Computed values

According to r²SCAN ΔSCF on r²SCAN+rVV10 geometries, a surface Rh atom (bonded to 9 Rh, and to N of the adsorbate; 0.1 Å above the adsorbate-free surface's top heavy atom; one of 3 alike) beside intact adsorbed benzotriazole on bare Rh(111) (coverage 1.01 per nm²) (remark: its lab check passed, but had no case like this) has a binding energy of the Rh 3d5/2 photoemission line (zero at the Fermi level, calibrated using one measured line) of 306.96 eV, a Rh 3d5/2 BE shift from the substrate signal of -0.26 eV, a Rh 3d5/2 core-level shift excluding final-state screening, relative to the same line of the substrate of -0.38 eV and a core-hole screening contribution to the Rh 3d5/2 BE shift relative to the substrate signal of 0.12 eV.